First-principles data

Within r²SCAN, Ir2RuMg2Sc5 in #127 is found to have a density of states at the Fermi level of 0.92 per eV per atom.
Within r²SCAN, IrCo2 in #12 is found to have a density of states at the Fermi level of 0.67 per eV per atom.
Pd5SrSi3 in #63 was studied in r²SCAN, where its density of states at the Fermi level equals 0.36 per eV per atom.
LuCu2 in Imma was studied in r²SCAN, where its density of states at the Fermi level equals 0.51 per eV per atom.
Mn8Ge in #69 was studied in r²SCAN, where its density of states at the Fermi level equals 0.58 per eV per atom.
AuPd2Mg2Sc5 in #127 was studied in r²SCAN, where its density of states at the Fermi level equals 0.57 per eV per atom.
Within r²SCAN, Au2MgSrSi2 in #164 is found to have a density of states at the Fermi level of 0.35 per eV per atom.
Within r²SCAN, Au8Si in #139 is found to have a density of states at the Fermi level of 0.33 per eV per atom.
Within r²SCAN, Al8CaBa3 in #160 is found to have a density of states at the Fermi level of 0.50 per eV per atom.
Pd3Zr2Mg2 in #160 was studied in r²SCAN, where its density of states at the Fermi level equals 0.40 per eV per atom.
V2MoCo in P4/mmm was studied in r²SCAN, where its density of states at the Fermi level equals 0.66 per eV per atom.
Within r²SCAN, Y4As2PS in #10 is found to have a density of states at the Fermi level of 0.20 per eV per atom.